DFT results

Within SOGGA, Ca4TeO3 (Pm-3m) is found to have an average high-frequency dielectric constant of 5.181, a long-wavelength index of refraction (isotropic average) of 2.276 and a birefringence (ne − no) of 0.000.
MgHgGe2As4 (I-4) (under uniaxial strain of -2.4% in the [001] direction) was studied in hybrid DFT (HSE06), where its average volume per atom equals 24.8 Å^3/atom.
MnIr2Al3 (P4/mmm) was studied in SOGGA, where its average volume per atom equals 12.9 Å^3/atom.
TaCu2 (P63/mmc) was studied in hybrid DFT (HSE06), where its DOS near EF (about ±0.2 eV) equals 0.533 states/eV per atom.